* Be3HgSe4 [P-43m]: PBEsol C44 41.17 GPa, ν_VRH 0.296, polycrystalline longitudinal elastic wave velocity vl 4.489 km s⁻¹, transverse elastic wave velocity in the polycrystal 2.418 km s⁻¹, θD^el 298.2 K
* Ta4CrC4 [I4/m]: MACE-MPA-0 (machine-learned potential) C44 147.7 GPa, ν_VRH 0.253, polycrystalline longitudinal elastic wave velocity vl 5.931 km s⁻¹, transverse elastic wave velocity in the polycrystal 3.411 km s⁻¹, θD^el 497.4 K
* AuBiO2 [P6_3/mmc]: MACE-MPA-0 (machine-learned potential) C44 12.42 GPa, ν_VRH 0.389
* Hf2ZnC [P63/mmc]: PET-OMat-S (machine-learned potential) C44 51.03 GPa, ν_VRH 0.257, polycrystalline longitudinal elastic wave velocity vl 4.434 km s⁻¹, transverse elastic wave velocity in the polycrystal 2.535 km s⁻¹, θD^el 329.2 K
* UCu2Si2 [I4/mmm]: PET-OMat-S (machine-learned potential) C44 80.76 GPa, ν_VRH 0.262, polycrystalline longitudinal elastic wave velocity vl 4.859 km s⁻¹, transverse elastic wave velocity in the polycrystal 2.760 km s⁻¹, θD^el 365.5 K
* TaFe4Hg [F-43m]: r2SCAN C44 98.34 GPa, highest spin magnetic moment among all atomic sites 2.547 Bohr magnetons, ν_VRH 0.263, polycrystalline longitudinal elastic wave velocity vl 4.466 km s⁻¹, transverse elastic wave velocity in the polycrystal 2.533 km s⁻¹, θD^el 349.8 K
* Cs2TeCl4Br2 [I4/mmm]: PET-OMAD-S (machine-learned potential) C44 6.69 GPa, ν_VRH 0.258, polycrystalline longitudinal elastic wave velocity vl 2.139 km s⁻¹, transverse elastic wave velocity in the polycrystal 1.221 km s⁻¹, θD^el 125.9 K
* Co3Ag6Sn2Bi [P3m1]: PET-OMat-S (machine-learned potential) C44 18.14 GPa, ν_VRH 0.413, polycrystalline longitudinal elastic wave velocity vl 3.254 km s⁻¹, transverse elastic wave velocity in the polycrystal 1.255 km s⁻¹, θD^el 161.4 K